Computed values

CdI2, mercury substituting for cadmium in a sheet, site fraction 1/16 by HISS -> electron affinity 4.1 eV
Mo2SeS3 [#6], 2D form, 3L by DFT-LDA (remark: doubtful) -> electron affinity 5.1 eV